## Ga₅P₃Sb₂ (R3m, rhombohedral)
HISS results
effective mass of electrons: 0.17 m_0

## Fr₂MnCdBrCl₅ (Cm, monoclinic)
SCAN+rVV10 results
effective mass of electrons: 0.43 m_0

## KNaPH (P3m1, trigonal)
HISS results
effective mass of electrons: 0.32 m_0

## Rb₂CsTcO₄ (I4̄, tetragonal)
r²SCAN+D3(BJ) results
effective mass of electrons: 1.61 m_0